According to harmonic transition-state theory on r2SCAN+rVV10//rev-vdW-DF2, the reaction Ru(EtCp)(dmpd)* → Ru(CH3C(CH2)CHC(CH2)CH2)(EtCp)* + H* on Ru(10-15) (dmpd: 2,4-dimethylpentadienyl) (remark: the same calculation in rev-vdW-DF2 missed its lab check on barriers; the barrier may be far too high, as the path may not begin at the reactant's lowest pose) has a 200 °C forward rate constant, log10(k/s⁻¹) of 2.6, a 300 °C forward rate constant, log10(k/s⁻¹) of 4.5, a 400 °C forward rate constant, log10(k/s⁻¹) of 5.7, a log10 of the reverse reaction rate per site in s⁻¹ at unit coverages and 300 °C of -9.0 and a reactive sticking coefficient at 300 °C (log10) of 0.0.

According to harmonic transition-state theory on r2SCAN+rVV10//rev-vdW-DF2, the elementary step MoCl4* → MoCl3* + Cl* on O-covered Mo(110) with 10.7 preadsorbed O atoms per nm² (cell cross-section 1.12 nm^2) (remark: the same calculation in rev-vdW-DF2 missed its lab check on clean surfaces' barriers; it may split as it lands; a ligand has nearly left the adsorbed molecule; the layer has a lower arrangement that the search missed; may be too fast, as any rise to the separated fragments isn't counted) has a 200 °C forward rate constant, log10(k/s⁻¹) of 12.1, a 300 °C forward rate constant, log10(k/s⁻¹) of 12.1 and a 400 °C forward rate constant, log10(k/s⁻¹) of 12.2.